Calculated properties

Na3Sm2SbTe6 [C2/m, #12] | HSE06 hybrid DFT (remark: 4f levels left out) | computed minimum direct band gap 2.35 eV | computed energy gap including spin-orbit interaction 2.09 eV | computed lowest direct bandgap including spin-orbit interaction 2.18 eV
BiPaCl2F6 [Pmmn] | r2SCAN+rVV10 | computed minimum direct band gap 2.49 eV | computed energy gap including spin-orbit interaction 2.48 eV
BaMn(SO4)2 [P321] | r2SCAN+U | computed minimum direct band gap 5.44 eV
ordered Cs0.5Rb0.5PbSb [P3m1, #156] | HSE06 hybrid DFT | computed minimum direct band gap 0.83 eV | computed energy gap including spin-orbit interaction 0.29 eV | computed lowest direct bandgap including spin-orbit interaction 0.31 eV